Simulation summary

[rev-vdW-DF2] NH3 adsorbed on IrSi(011) with Si termination (axes b < a < c), slab cell with a surface area of 1.57 nm² (remark: not checked against measurements): adsorption energy per adsorbate averaged over the adlayer, 0.6 per square nanometre, negative if bound = -1.26 eV, adsorption energy per adsorbate averaged over the adlayer, 2.5 per square nanometre, negative if bound = -1.10 eV, adsorption energy per adsorbate averaged over the adlayer, 3.8 per square nanometre, negative if bound = -0.89 eV
[optB88-vdW//rev-vdW-DF2] an adlayer of NO on Al/Co-terminated CoAl(110), 0.91 nm² cell (remark: not checked against measurements): adsorption energy per adsorbate averaged over the adlayer, 15.4 per square nanometre, negative if bound = -1.70 eV, adsorption energy per adsorbate averaged over the adlayer, 17.6 per square nanometre, negative if bound = -1.42 eV
[r2SCAN+rVV10//rev-vdW-DF2] CH3 adsorbed on Si-terminated tetragonal MoSi2(112), slab cell with a surface area of 1.24 nm² (remark: not checked against measurements; the surface itself rearranges; may be far too high, as forms that rebuild the surface were set aside): adsorption energy per adsorbate averaged over the adlayer, 11.3 per square nanometre, negative if bound = -1.72 eV, adsorption energy per adsorbate averaged over the adlayer, 12.1 per square nanometre, negative if bound = -1.54 eV
[optB88-vdW//rev-vdW-DF2] an adlayer of NO on Co/Si-terminated CoSi(100), 1.17 nm² cell (remark: not checked against measurements; lies above a mixture of thinner and denser layers in rev-vdW-DF2): adsorption energy per adsorbate averaged over the adlayer, 11.1 per square nanometre, negative if bound = -1.62 eV, adsorption energy per adsorbate averaged over the adlayer, 11.9 per square nanometre, negative if bound = -1.52 eV
[optB88-vdW//rev-vdW-DF2] adlayer of cod on Al-terminated θ-CuAl2(001), 1.46 nm² cell, cod: 1,5-cyclooctadiene (remark: not checked against measurements): adsorption energy per adsorbate averaged over the adlayer, 0.7 per square nanometre, negative if bound = -1.37 eV, adsorption energy per adsorbate averaged over the adlayer, 2.7 per square nanometre, negative if bound = -1.58 eV
[r2SCAN+rVV10//rev-vdW-DF2] an adlayer of PF3 on Mo/N-terminated β-Mo2N(001), 1.08 nm² cell (remark: not checked against measurements): adsorption energy per adsorbate averaged over the adlayer, 5.6 per square nanometre, negative if bound = -1.69 eV
[optB88-vdW//rev-vdW-DF2] CO/γ-TiAl(110) (Al-terminated), slab cell with a surface area of 1.37 nm² (remark: not checked against measurements): adsorption energy per adsorbate averaged over the adlayer, 0.7 per square nanometre, negative if bound = -1.58 eV, adsorption energy per adsorbate averaged over the adlayer, 2.9 per square nanometre, negative if bound = -1.68 eV, adsorption energy per adsorbate averaged over the adlayer, 4.4 per square nanometre, negative if bound = -1.43 eV, adsorption energy per adsorbate averaged over the adlayer, 5.8 per square nanometre, negative if bound = -1.34 eV, adsorption energy per adsorbate averaged over the adlayer, 7.3 per square nanometre, negative if bound = -1.24 eV, adsorption energy per adsorbate averaged over the adlayer, 8.8 per square nanometre, negative if bound = -1.17 eV
[r2SCAN+rVV10//rev-vdW-DF2] AlF* on W(110), slab cell with a surface area of 1.14 nm² (remark: not checked against measurements; lies above a mixture of thinner and denser layers in rev-vdW-DF2): adsorption energy per adsorbate averaged over the adlayer, 3.5 per square nanometre, negative if bound = -3.67 eV, adsorption energy per adsorbate averaged over the adlayer, 5.3 per square nanometre, negative if bound = -3.62 eV
[r2SCAN+rVV10//rev-vdW-DF2] an adlayer of atomic Zn on Ir(111), 1.03 nm² cell (remark: not checked against measurements; lies above a mixture of thinner and denser layers in rev-vdW-DF2): adsorption energy per adsorbate averaged over the adlayer, 3.9 per square nanometre, negative if bound = -2.34 eV, adsorption energy per adsorbate averaged over the adlayer, 5.8 per square nanometre, negative if bound = -2.41 eV, adsorption energy per adsorbate averaged over the adlayer, 7.8 per square nanometre, negative if bound = -2.43 eV, adsorption energy per adsorbate averaged over the adlayer, 9.7 per square nanometre, negative if bound = -2.48 eV, adsorption energy per adsorbate averaged over the adlayer, 11.6 per square nanometre, negative if bound = -2.49 eV, adsorption energy per adsorbate averaged over the adlayer, 13.6 per square nanometre, negative if bound = -2.53 eV
[r2SCAN+rVV10//rev-vdW-DF2] CO* on Mo(111), slab cell with a surface area of 1.2 nm² (remark: the surface itself rearranges): adsorption energy per adsorbate averaged over the adlayer, 19.1 per square nanometre, negative if bound = -1.13 eV
[rev-vdW-DF2] CH3* on Al/Ni-terminated NiAl(110), slab cell with a surface area of 0.94 nm² (remark: not checked against measurements; a forced packing, past saturation): adsorption energy per adsorbate averaged over the adlayer, 11.7 per square nanometre, negative if bound = -1.34 eV
[r2SCAN+rVV10//rev-vdW-DF2] NO* on Al/Ir-terminated IrAl(110), slab cell with a surface area of 1.02 nm² (remark: not checked against measurements): adsorption energy per adsorbate averaged over the adlayer, 9.8 per square nanometre, negative if bound = -1.55 eV
[r2SCAN+rVV10//rev-vdW-DF2] an adlayer of NH3 on Hf/N-terminated HfN(100), 1.03 nm² cell (remark: not checked against measurements; the program warned about an electronic state): adsorption energy per adsorbate averaged over the adlayer, 1.0 per square nanometre, negative if bound = -1.17 eV, adsorption energy per adsorbate averaged over the adlayer, 1.9 per square nanometre, negative if bound = -1.19 eV, adsorption energy per adsorbate averaged over the adlayer, 2.9 per square nanometre, negative if bound = -1.17 eV, adsorption energy per adsorbate averaged over the adlayer, 3.9 per square nanometre, negative if bound = -1.18 eV, adsorption energy per adsorbate averaged over the adlayer, 4.9 per square nanometre, negative if bound = -1.15 eV, adsorption energy per adsorbate averaged over the adlayer, 5.8 per square nanometre, negative if bound = -1.14 eV
[optB88-vdW//rev-vdW-DF2] an adlayer of CO on Si/Ti-terminated C54-TiSi2(131) (axes a < b < c), 1.11 nm² cell (remark: not checked against measurements; lies above a mixture of thinner and denser layers in rev-vdW-DF2): adsorption energy per adsorbate averaged over the adlayer, 11.8 per square nanometre, negative if bound = -1.01 eV
[rev-vdW-DF2] an adlayer of CO on Si-terminated ZrSi2(021) (axes c < a < b), 0.92 nm² cell (remark: not checked against measurements): adsorption energy per adsorbate averaged over the adlayer, 1.1 per square nanometre, negative if bound = -1.13 eV, adsorption energy per adsorbate averaged over the adlayer, 4.4 per square nanometre, negative if bound = -1.12 eV, adsorption energy per adsorbate averaged over the adlayer, 6.6 per square nanometre, negative if bound = -1.10 eV, adsorption energy per adsorbate averaged over the adlayer, 8.7 per square nanometre, negative if bound = -0.93 eV, adsorption energy per adsorbate averaged over the adlayer, 10.9 per square nanometre, negative if bound = -0.78 eV
[RPBE//rev-vdW-DF2] NO/NiSi2(111) adlayer system with Si termination, slab cell with a surface area of 1.15 nm² (remark: not checked against measurements; the surface itself rearranges): adsorption energy per adsorbate averaged over the adlayer, 0.9 per square nanometre, negative if bound = -0.96 eV, adsorption energy per adsorbate averaged over the adlayer, 10.4 per square nanometre, negative if bound = -1.12 eV, adsorption energy per adsorbate averaged over the adlayer, 13.0 per square nanometre, negative if bound = -0.78 eV
[rev-vdW-DF2] adsorbed NH3 layer on the Si-terminated (210) surface of HfSi (lattice constants b < c < a), slab cell with a surface area of 1.07 nm² (remark: not checked against measurements): adsorption energy per adsorbate averaged over the adlayer, 6.5 per square nanometre, negative if bound = -0.79 eV, adsorption energy per adsorbate averaged over the adlayer, 7.5 per square nanometre, negative if bound = -0.72 eV
[r2SCAN+rVV10//rev-vdW-DF2] an adlayer of NH3 on Rh(111), 1.01 nm² cell (remark: the slab's lower magnetic state isn't used): adsorption energy per adsorbate averaged over the adlayer, 1.0 per square nanometre, negative if bound = -1.26 eV, adsorption energy per adsorbate averaged over the adlayer, 2.0 per square nanometre, negative if bound = -1.17 eV, adsorption energy per adsorbate averaged over the adlayer, 3.0 per square nanometre, negative if bound = -1.10 eV, adsorption energy per adsorbate averaged over the adlayer, 4.0 per square nanometre, negative if bound = -1.04 eV, adsorption energy per adsorbate averaged over the adlayer, 5.0 per square nanometre, negative if bound = -0.90 eV, adsorption energy per adsorbate averaged over the adlayer, 6.0 per square nanometre, negative if bound = -0.82 eV
[r2SCAN+rVV10//rev-vdW-DF2] an adlayer of NH3 on Ru(10-15), 1.35 nm² cell: adsorption energy per adsorbate averaged over the adlayer, 0.7 per square nanometre, negative if bound = -1.48 eV, adsorption energy per adsorbate averaged over the adlayer, 3.0 per square nanometre, negative if bound = -1.28 eV, adsorption energy per adsorbate averaged over the adlayer, 4.4 per square nanometre, negative if bound = -1.13 eV, adsorption energy per adsorbate averaged over the adlayer, 5.9 per square nanometre, negative if bound = -1.04 eV
[RPBE//rev-vdW-DF2] an adlayer of CO on Ni(111), 0.85 nm² cell (remark: not checked against measurements): adsorption energy per adsorbate averaged over the adlayer, 1.2 per square nanometre, negative if bound = -1.48 eV, adsorption energy per adsorbate averaged over the adlayer, 4.7 per square nanometre, negative if bound = -1.45 eV, adsorption energy per adsorbate averaged over the adlayer, 7.1 per square nanometre, negative if bound = -1.41 eV, adsorption energy per adsorbate averaged over the adlayer, 9.4 per square nanometre, negative if bound = -1.36 eV, adsorption energy per adsorbate averaged over the adlayer, 11.8 per square nanometre, negative if bound = -1.11 eV, adsorption energy per adsorbate averaged over the adlayer, 14.2 per square nanometre, negative if bound = -0.85 eV
[optB88-vdW//rev-vdW-DF2] CO/NbSi2(10-12) adlayer system with Si termination, slab cell with a surface area of 1.53 nm² (remark: not checked against measurements): adsorption energy per adsorbate averaged over the adlayer, 9.8 per square nanometre, negative if bound = -0.92 eV, adsorption energy per adsorbate averaged over the adlayer, 11.7 per square nanometre, negative if bound = -0.79 eV
[optB88-vdW//rev-vdW-DF2] AlCl* on Pt(111), slab cell with a surface area of 1.29 nm² (remark: not checked against measurements): adsorption energy per adsorbate averaged over the adlayer, 12.4 per square nanometre, negative if bound = -2.63 eV
[rev-vdW-DF2] an adlayer of NO on Ru/Si-terminated CsCl-type RuSi(110), 0.97 nm² cell (remark: not checked against measurements): adsorption energy per adsorbate averaged over the adlayer, 12.3 per square nanometre, negative if bound = -1.36 eV
[rev-vdW-DF2] CO/CoSi2(111) adlayer system with Si termination, slab cell with a surface area of 1.12 nm² (remark: not checked against measurements; the surface itself rearranges; at best metastable in rev-vdW-DF2; a forced packing, past saturation): adsorption energy per adsorbate averaged over the adlayer, 14.3 per square nanometre, negative if bound = -0.49 eV